[r2SCAN+rVV10] BOCl (space group Pca21), no spin: E_form = -1.87 eV/atom
[r2SCAN+U] LiFe3O4 (space group P1): average volume per atom = 9.7 Å³ per atom
[the learned potential PET-MAD] CsBeCl3 (space group Pnma): relative energy ΔE of the lowest-energy competitor found (crystal = 0, both optimised only with a machine-learning force field) = -9 meV atom⁻¹
[r2SCAN0] KLiSiF6 (space group P63mc): computed smallest direct gap = 11.56 eV, ρ_calc = 2.68 g/cm3, energy above the lowest-energy combination of other phases = 44 meV atom⁻¹